Q: What does DFT (r2SCAN) give for Pt$_8$Ag$_{14}$F in P2/m?
A: The atomic volume is 16.3 A^3/atom.

Task: estimate the r2SCAN+U+rVV10 result for Na$_2$FeO$_4$ in Cmcm.
Answer: atomic volume 13.1 A^3/atom